First-principles data

We ran r²SCAN+U on CeTiO4 (space group I4_1/amd) and found that its volume is 14.1 A^3/atom.